compound	space group	functional	result	experiment
Cs2LaCu3F12	R-3m	r2SCAN	occupation n_5p per Cs atom 6.0; DOS-weighted average of E − E$_{F}$ over occupied Cs 5p states -6.78 eV; occupation n_5d per La atom 0.9; DOS-weighted average of E − E$_{F}$ over occupied La 5d states -4.85 eV; occupation n_4f per La atom 0.2; DOS-weighted average of E − E$_{F}$ over occupied La 4f states -3.92 eV	-
Ra3SrS4	Cmmm	r2SCAN+rVV10 shifted to the HSE06 gap	zero-frequency electronic refractive index 2.08; high-frequency relative permittivity 4.34; optical constant n at 589 nm 2.17; long-wavelength Δn 0.003; Δn at 589 nm 0.004; Abbe number V$_{d}$ 16	-
PbYCuTe$_{3}$	Cmcm, No. 63	r2SCAN+rVV10	splitting of the top two valence bands 0.07 eV	-
UOI$_{3}$	C2/m, No. 12	HSE06	calculated lowest direct bandgap 1.41 eV	-
silver indium sulfide	R$\bar{3}$m, No. 166	r2SCAN shifted to the HSE06 gap	n(E ⊥ c) at 589 nm 3.13; c-axis refractive index at 589 nm 3.10	AgInS2 (chalcopyrite, I-42d): refractive index 2.5
Sc$_{3}$MgC	P6$_{3}$/mmc, No. 194	r2SCAN	Sc atomic magnetic moment μ(Sc) 0.12 μ_B; Mg atomic magnetic moment μ(Mg) 0.11 μ_B; C atomic magnetic moment μ(C) -0.05 μ_B	-
C10H12AgAsF6N4	C2/c	r2SCAN+rVV10	mean Bader charge on silver atoms 0.58 e; mean Bader charge on carbon atoms 0.30 e; mean Bader charge on arsenic atoms 3.26 e; mean Bader charge on nitrogen atoms -1.28 e; mean Bader charge on hydrogen atoms 0.21 e; mean Bader charge on fluorine atoms -0.71 e	-
Ti$_{4}$Fe$_{3}$Pt	P4/mmm, No. 123	r2SCAN+SOC	magnetocrystalline anisotropy constant -0.54 MJ/m³; magnetic anisotropy energy (MAE) -0.13 meV per magnetic atom; magnetic polarization J (spin only) 0.18 T	-
Mn(N$_{2}$H$_{5}$)Cl$_{3}$·2H$_{2}$O	P2$_{1}$/c, No. 14	r2SCAN+U+rVV10 shifted to the HSE06 gap	energy at which direct absorption first reaches 1 per micrometre 5.92 eV; calculated absorption onset energy minus bandgap 0.35 eV; energy at which direct absorption first reaches 10 per micrometre 7.14 eV; direct contribution to the absorption coefficient at 589 nm 0.00 per μm; theoretical maximum power conversion efficiency of a 0.5 μm thick solar cell from direct absorption 0.0 %	-
IrAl6Ge2	P-62m	r2SCAN	real part of the dielectric constant at a wavelength of 633 nm 16; Im(ε) at 633 nm 36	-
Ca$_{2}$LaMoO$_{6}$	P$\bar{1}$, No. 2	r2SCAN+U	separation of the two highest valence bands in the VBM spin channel 1.56 eV	-
BaAg$_{2}$SiSeS$_{3}$	Cm, No. 8	r2SCAN shifted to the HSE06 gap	index of refraction at 589 nm along a principal axis tilted 5° from a 2.41; refractive index n$_{b}$ at 589 nm 2.59; refractive index at 589 nm approximately along c* 2.60	-